Calculations on Sm3WO6Cl3 (space group P63/m) with PBE0 yield a ΔE_f of -2.96 eV/atom.
With HSE06, we obtain for CaPtO3 (space group No. 63) a magnetic moment per atom of 0.00 μ_B/atom.